Simulation summary

RuTiO<sub>3</sub> in R3c
functional: r2SCAN meta-GGA
m<sub>e</sub>*: 1.44 m_0